Task: estimate the r²SCAN+rVV10 shifted to the HSE06 gap result for Cs2IrCl5F (I4mm).
Answer: refractive index at 589 nm (across c) 1.81 and refractive index at 589 nm (along c) 1.64